DFT results

BaSrPdAg (Amm2), +1% biaxial strain in the (001) plane / HSE06 hybrid DFT / computed bandgap energy 0.00 eV
NaRhS2 (P-3m1) / vdW-DF-cx / atomic volume 17.9 Å^3/atom
CaMg3H4P4 (P2) / DFT (PBEsol) / transverse elastic wave velocity in the polycrystal 2.670 km s⁻¹ / elastic Debye temperature θD 343.0 K
LaYTa2O8 (P2) / MGGAC / computed minimum direct energy gap 4.908 eV
S (Cmcm) / vdW-DF3-opt1 / computed minimum direct energy gap 1.020 eV
LiMgBi (R-3m) / DFT (PBEsol) / directionally averaged hole effective mass (harmonic mean) 0.132 m0 / modulus of rigidity (Hill average) 20.51 GPa / Young's modulus (Voigt–Reuss–Hill average) 50.44 GPa / VRH Poisson's ratio 0.229 / aggregate compressional wave velocity VP 3.359 km s⁻¹
MnAl (Pm-3m) / DFT-LDA / DOS near EF (about ±0.2 eV) 1.094 states/eV per atom / average Fermi velocity 2.679 10⁵ m/s / spin polarization P close to the Fermi level -82.52 % / maximum spin magnetic moment on a single atom 1.759 μ_B [experiment: MnAl (τ, P4/mmm): ordered moment 1.94 μB (for Mn)]
ZrTi3N2 (Imma) / r2SCAN meta-GGA / atomic volume 13.3 Å^3/atom
LaNi2Ge2 (I4/mmm) / HSE12 / softest optical mode frequency at q = 0 (negative if unstable) 34.29 cm-1
TiGe3O8 (P-4m2) / r2SCAN meta-GGA / atomic volume 21.6 Å^3/atom
Zr2NbC2 (C2/c) / DFT (PBEsol) / formation energy -0.75 eV per atom
Ge2F2IBr (Cc) / r²SCAN+rVV10 / frequency of the highest optical mode at Γ in the computed cell 503.2 cm-1
ordered Hf0.5Zr0.25Ti0.25SSe (P1) / DFT-LDA (remark: doubtful: it includes the strain energy of another functional's geometry) / formation energy -1.44 eV per atom
Ba2AlO3Br (P4/nmm) / GAM / average electron effective mass 0.48 m0
Ba3HfZrTiO9 (P3m1) / HSE06+BSE / lowest direct exciton binding energy 0.804 eV / photon energy of the first optically allowed exciton resonance 3.850 eV / index of refraction at 589 nm (excitons included) 2.230
CsGeSb (P3m1) / BEEF-vdW (remark: without LO-TO splitting) / highest-frequency Γ mode without LO–TO splitting 194 cm-1
Nb2CuC MAX phase / DFT (PBEsol) / elastic constant C33 264.7 GPa / elastic constant C44 29.24 GPa / VRH Poisson's ratio 0.378 / aggregate compressional wave velocity VP 5.724 km s⁻¹ / transverse elastic wave velocity in the polycrystal 2.535 km s⁻¹ / elastic Debye temperature θD 356.1 K
InAl2BN4 (P-42m) / WC / computed bandgap energy 2.04 eV
ordered CuIn0.5Ga0.5Te2 (I-4), ε_biax = +2.25% in the (110) plane / r2SCAN meta-GGA / elastic strain energy 8.805 meV/atom / half-trace of the in-plane stress tensor (compression negative) 2.128 GPa
Au2ZnAsS4 (I-42m) / DFT (PBEsol) / atomic volume 21.4 Å^3/atom
Sr2P2O7 (C2/m) / TASK / average electron effective mass 0.53 m0
BaCd2Sb (P4mm) / PET-OMat-S (machine-learned potential) / formation energy -0.36 eV per atom
Ag2HgGeSSe3 (Cm), (001)-plane biaxial strain: +1%, cell clamped out of plane / PET-OMAD-S (machine-learned potential) / softest optical mode frequency at q = 0 (negative if unstable) 26.85 cm-1
ZrMoNbN3 (P3m1) / revTPSS (remark: doubtful: it includes the strain energy of another functional's geometry) / formation energy -0.95 eV per atom